{"formula": "α-cristobalite SiO2(101) slab bearing 4.9 single silanols (≡Si-OH) per square nanometer of surface", "case": "band of the O-H stretch of OH bonded to Si (one mode per cell) at the reacting site after the step O-H* + Hf(OMe)4 → O-Hf(OMe)3* + MeOH, A_cell = 1.6 nm²", "xc": "rev-vdW-DF2", "remark": "not checked against measurements; the product may have lower forms", "infrared intensity (per cell, field normal to the surface) [km/mol]": 6.4}
{"formula": "L12 NbRh3", "case": "r2SCAN-relaxed structure", "xc": "LAK + Boltzmann transport with a constant mean free path", "remark": "not checked against measurements", "transverse orbital magnetoresistance Δρ/ρ (averaged over three axes, with field times mean free path at 100 T nm) [%]": 0.30, "transverse orbital magnetoresistance Δρ/ρ (averaged over three axes, with field times mean free path at 1000 T nm) [%]": 20, "longitudinal orbital magnetoresistance Δρ/ρ (averaged over three axes, with field times mean free path at 100 T nm) [%]": 0.049, "longitudinal orbital magnetoresistance Δρ/ρ (averaged over three axes, with field times mean free path at 1000 T nm) [%]": 0.98}